Simulation summary

| compound | system | functional | remark | result |
|---|---|---|---|---|
| (NH$_2$ + H)/Si(100)-(2×1) (one pair per dimer, all NH$_2$ on one side of the row) | surface N atom (bonded to H and Si, and to C of the adsorbate; level with the adsorbate-free surface's top heavy atom) beside reacted CF2 (turned into CHF2 (with H from the slab, on N)), coverage 0.85 per nm² | r2SCAN+rVV10 | other products may be lower | bonded N–H distance 1.01 Å; bonded N–Si distance 1.76 Å; distance from surface N to the bonded C atom of the adsorbate 1.38 Å |
| clean Ir(111) surface | N atom (bonded to H and 2 C, and to Ir of the surface) of intact adsorbed HNEt2, coverage 0.98 per nm² | r2SCAN+rVV10 | - | bonded N–H distance 1.02 Å; bonded N–C distance 1.49 Å; N(adsorbate)-Ir(surface) bond distance 2.19 Å; vertical position with respect to the top non-H surface atom prior to adsorption 2.3 Å |
| (101) surface of α-cristobalite SiO$_2$ bearing 2.4 trimethylsiloxy and 2.4 OH groups per square nanometer | N atom (in a molecule with no bond to the surface; bonded to H and 2 C) of intact adsorbed imidazole, coverage 0.61 per nm² | r2SCAN+rVV10 | one of several forms of this termination | bonded N–H distance 1.01 Å; d$_{min}$(N–C) 1.35 Å; longest N-C bond distance 1.37 Å; vertical position with respect to the top non-H surface atom prior to adsorption -0.7 Å |
| amorphous Si3N4 with 4.3 F and 4.3 NH per nm² | surface N atom (bonded to H and 2 Si, and to Zr of the adsorbate; 0.8 Å below the adsorbate-free surface's top heavy atom) beside intact adsorbed ZrCl4, coverage 0.86 per nm² | r2SCAN+rVV10 | one small patch, and a learned potential made the glass; the surface is metastable, as it has a lower form | bonded N–H distance 1.02 Å; d$_{min}$(N–Si) 1.79 Å; longest N-Si bond distance 1.80 Å; distance from surface N to the bonded Zr atom of the adsorbate 2.42 Å |